{"formula": "orthorhombic Sc₂Co₅Zn₅", "sg": "Pmmm, no. 47", "xc": "r2SCAN", "Fermi-level DOS projected onto Sc 3d orbitals (per eV per Sc atom)": 0.70, "Fermi-level DOS projected onto Co 3d orbitals (per eV per Co atom)": 0.54, "Fermi-level DOS projected onto Zn 3d orbitals (per eV per Zn atom)": 0.014}
{"formula": "triclinic C₈H₂₂N₈NiO₁₀", "sg": "P1̄, no. 2", "xc": "r²SCAN+rVV10 shifted to the HSE06 gap", "n(0)": 1.60, "optical permittivity ε_opt": 2.55, "refractive index at a wavelength of 589 nm": 1.61, "birefringence in the long-wavelength limit": 0.184, "birefringence Δn at 589 nm": 0.191, "Abbe value": 70}
{"formula": "MgZn7Se8", "sg": "F-43m", "xc": "r2SCAN", "average partial charge on magnesium by Bader partitioning [e]": 1.64, "average partial charge on zinc by Bader partitioning [e]": 0.84, "average partial charge on selenium by Bader partitioning [e]": -0.94}
{"formula": "HfTi2Bi", "sg": "P4/mmm", "xc": "r2SCAN", "R(450 nm) [%]": 49, "R(550 nm) [%]": 52, "R(633 nm) [%]": 55, "R(650 nm) [%]": 55}
{"formula": "monoclinic ordered Hf₀.₂₅Zr₀.₇₅Pd", "sg": "Pm, no. 6", "xc": "r2SCAN", "average partial charge on hafnium by Bader partitioning [e]": 1.63, "average partial charge on zirconium by Bader partitioning [e]": 1.60, "average partial charge on palladium by Bader partitioning [e]": -1.61}
{"formula": "scheelite-type KTcO4", "sg": "I41/a", "xc": "r2SCAN", "mean K Bader volume [Å3]": 19.5, "mean Tc Bader volume [Å3]": 10.5, "mean O Bader volume [Å3]": 17.7}
{"formula": "monoclinic Ga₂Ti₂O₇", "sg": "P2₁/c, no. 14", "xc": "r2SCAN", "conduction-band density-of-states effective mass [m_e]": 6.9, "electron effective density of states (Nc) at 300 K [cm^-3]": 4.6e+20, "energy separation between the two lowest conduction bands [eV]": 0.04, "valence-band hole effective mass [m_e]": 1.8, "m*_DOS,h [m_e]": 2.4, "VB effective density of states at 300 K [cm^-3]": 9.1e+19}
{"formula": "cubic Sr₃Mn₄Ge₄", "sg": "I4̄3m, no. 217", "xc": "r2SCAN", "atomic volume [Å3/atom]": 22.6}